DFT results

crystal & symmetry & method & density of states within about 0.4 eV of the Fermi level [states/eV per atom] \\
\hline
HfTa4NbC6 & P3m1 & optB88-vdW & 0.314 \\